Q: What does hybrid DFT (HSE06) give for AgAlCd2Te4 [I-42m]?
A: The C33 is 54.76 GPa, the C44 is 21.89 GPa, the Hill-averaged Poisson ratio is 0.331, the speed of sound (longitudinal, polycrystalline) is 3.403 km/s, the transverse wave speed cT in a polycrystalline solid is 1.712 km/s and the ΘD (elastic) is 178.1 K.

Task: estimate the DFT-PBEsol result for SrCa3Cu4 [P3m1].
Answer: average volume per atom 26.6 Å3/atom